hexagonal CeAgSn (P63mc)
functional: r2SCAN
bulk modulus K: 67 GPa

monoclinic Cu2ZnSiTe2S2 (C2), Pd at the Si position (Pd(Si))
functional: the study of a defect (r2SCAN, against HSE06's band edges)
E_form (mid-gap Fermi level, growth conditions favoring the defect): 1.98 eV

(001) tetragonal YBiOSe2 surface (P4/nmm)
functional: r2SCAN+rVV10
semi-local DFT electron affinity (EA): 4.47 eV
semilocal ionisation potential IP = E_vac − EV: 5.35 eV

(010) orthorhombic Sr3Rh2Sn7 surface (Cmmm)
functional: r2SCAN
γ_surf: 0.62 J/m^2

rhombohedral Mn5Ni8Sn3 (R-3m)
functional: r2SCAN+rVV10
shear modulus: 42 GPa
Young's modulus (Y): 116 GPa

monoclinic Sr2Ca(BO3)2 (C2/m)
functional: HSE06
computed E_gap: 5.66 eV

rhombohedral Hf4N3 (R3m)
functional: OFR2
remark: the magnetic order is undecided
largest site-resolved magnetic moment: 0.09 μ_B
μ_0M_s: 0.08 T
magnitude of the spin polarisation P at the Fermi energy: 46 %

LuCoIn4Sn (P4/mmm)
functional: r2SCAN+rVV10
formation energy per atom: -0.23 eV/atom

triclinic CaSb2F12 (P-1)
functional: HSE06+D3
total magnetic moment per atom: 0.00 Bohr magnetons per atom

rhombohedral La4Mg3In (R-3m)
functional: r2SCAN+rVV10
average volume per atom: 30.8 A^3/atom

La2SbO2 (I4/mmm)
functional: r2SCAN
total magnetic moment per atom: 0.00 Bohr magnetons per atom

CaMgGeO4 (Pnma)
functional: r2SCAN+U ΔSCF, scaled to measurement
predicted lowest Ce³⁺ 4f → 5d excitation energy: 3.28 eV

chalcostibite CuSbS2 (Pnma)
functional: r2SCAN
density: 4.93 g cm⁻³
E_hull (compound itself excluded from the hull): 7 meV per atom
cohesive energy: 3.41 eV/atom
lab value: density 4.98 g/cm³ (orthorhombic)

orthorhombic Sc6Au5Zn (Cmmm)
functional: r2SCAN
bulk modulus K: 108 GPa

(100) spinel LiTi2O4 surface
functional: r2SCAN
H adsorption energy (r2SCAN): -0.148 eV

Ga5SnSb3Te (P1)
functional: r2SCAN+rVV10
total magnetic moment per atom: 0.00 Bohr magnetons per atom

(0001) trigonal Cd2CoBr6 surface (P-31m)
functional: r2SCAN+rVV10
γ_surf: 0.11 J/m^2

tetragonal CeFeSi (P4/nmm)
functional: r2SCAN
shear modulus: 37 GPa
Young's modulus (Y): 92 GPa

Mn2V3O8 (P63mc), (11-20) surface
functional: r2SCAN
γ_surf: 1.10 J/m^2

orthorhombic Ti2VC3 (Immm)
functional: r2SCAN
elongation of the Wulff shape: 1
flatness of the equilibrium crystal shape: 1
Wulff-shape surface energy Σγ_hkl A_hkl/ΣA_hkl: 1.535 J/m^2
E_f of a 5 nm nanoparticle: -0.696 eV/atom
equilibrium crystal shape (ECS) sphericity Ψ: 0.81

(11-1) monoclinic NaCaPt2Ge surface (C2)
functional: r2SCAN
γ_surf: 0.90 J/m^2

orthorhombic perovskite CaCrO3
functional: r2SCAN+U+rVV10
hole effective mass in the lightest direction: 3.38 m0
largest principal effective mass of holes: 27.43 m0
depth of the highest opposite-spin valence state below the valence band maximum: 0.00 eV
separation ΔE between the top valence band and the next lower band at the hole band edge: 0.00 eV

tetragonal TaRuPd2 (I4/mmm)
functional: r2SCAN
density: 13.71 g cm⁻³
E_hull (compound itself excluded from the hull): 124 meV per atom
cohesive energy: 5.90 eV/atom
Fermi-level density of states: 0.63 per eV per atom

hexagonal YMgGe (P-62m)
functional: LDA
total magnetic moment per atom: 0.00 Bohr magnetons per atom

MgSb4Te7 (P-3m1)
functional: r2SCAN+rVV10
average volume per atom: 32.0 A^3/atom

triclinic La12In20O47Te (P1)
functional: HSE06
formation energy per atom: -2.26 eV/atom

monoclinic AgMn6(P3O10)(P2O7)2 (P21/m)
functional: r2SCAN+U
shear modulus: 38 GPa
Young's modulus (Y): 102 GPa

(100) orthorhombic Y3Mg2Os surface (Cmmm)
functional: r2SCAN
γ_surf: 1.07 J/m^2

Pr15InI16O80 (C2)
functional: r2SCAN
remark: 4f moments left out
total magnetic moment per atom: 0.00 Bohr magnetons per atom

orthorhombic Sr2Al2SiO7 (Cmm2)
functional: HSE06
computed E_gap: 5.86 eV
lab value: Sr2Al2SiO7 (tetragonal, P-421m): optical gap 5.72 eV (powder, host absorption edge, undoped, diffuse reflectance)

ZrTa2Se6 (C2/m)
functional: r2SCAN+D4
total magnetic moment per atom: 0.00 Bohr magnetons per atom

monoclinic Pb3GeO5 (P21)
functional: DD-r2SCANH with spin-orbit coupling
computed E_gap: 3.75 eV